Task: estimate the r2SCAN+rVV10 result for rock salt Al0.75Sc0.25N with B on 8.33% of the cation sites (stress-free, one quasi-random Al32Sc12B4N48 cell).
Answer: mean Bader charge of Al 2.53 e, mean Bader charge of Sc 1.90 e, mean Bader charge of B 2.24 e and mean Bader charge of N -2.35 e

Task: estimate the HSE06-D3(BJ)//r2SCAN+rVV10 result for the reaction O-MoCl4* + iPrOH → O-MoCl3(OiPr)* + HCl (co-reactant's ligand exchange; following O-H* + MoCl5 → O-MoCl4* + HCl; the grafted Mo is bonded to one O of the surface) on OH-terminated α-cristobalite SiO2(101), 4.9 single SiOH/nm² (periodic surface cell, 1.63 nm²) (remark: not checked against measurements).
Answer: adsorption energy before reaction (negative if bound) -1.11 eV, reaction energy (from the separated reactants to the separated products) 0.10 eV, reaction energy (from the separated reactants to the separated products, at the best site found) -0.45 eV, reaction energy (from the separated reactants to the adsorbed products, before desorption) -0.24 eV and desorption energy of the gaseous product 0.33 eV